Computed values

rev-vdW-DF2 gives CHCCCH on Rh(100) a d_min(C–Rh), adsorbate C to surface Rh of 2.08 angstrom, a C–H bond length in the adsorbate of 1.10 angstrom and a maximum C-C bond length within the adsorbate of 1.40 angstrom.

rev-vdW-DF2 gives the band of the bend of OH bonded to Si (the higher in wavenumber of 2 such; one mode per cell) at the reacting site before the step Hf-O-H* + ZnEt2 → Hf-O-ZnEt* + C2H6 (earlier: HfCl4 binds at O-H and loses Cl as HCl, then H2O replaces the grafted group's Cl with OH, releasing HCl (three times)) on Q³ α-cristobalite SiO2(101) surface (4.9 SiOH nm⁻²) (lateral cell size 1.6 nm²) (remark: such values missed their lab check in r2SCAN+rVV10) a harmonic normal-mode frequency of 1073 cm-1.

harmonic transition-state theory on RPBE//rev-vdW-DF2 predicts that splitting of chemisorbed CH2NH into adsorbed CH2N and a hydrogen adatom on Al-terminated NiAl(100) has a log10 k_fwd (s⁻¹) at 200 °C of -4.3, a log10 k_fwd (s⁻¹) at 300 °C of -1.2, a log10 k_fwd (s⁻¹) at 400 °C of 1.0, a log₁₀(k_−1/s⁻¹), reverse step, per site with θ = 1 for each reacting adsorbate, T = 300 °C of 0.8 and a log10 of the reaction probability per gas-surface collision at 300 °C of -0.8.

LAK on r²SCAN geometries predicts that an O atom (bonded to 2 In and 2 Zn; 2.76 Å from the defect) at interstitial H (charge -1; as a hydroxyl; nearest metals Zn at 2.2 Å, Zn at 2.4 Å, In at 2.5 Å, Zn at 2.7 Å and In at 2.7 Å) in amorphous In-Ga-Zn-O (In:Ga:Zn = 5:1:6) (remark: such values missed their lab check; a learned potential made the glass; it may ionize in a larger cell; metals trap two of the electrons, and in HSE06 such forms are almost never as stable as charge +1) has an electric quadrupole coupling constant C_Q of the O-17 nucleus of 4.08 MHz.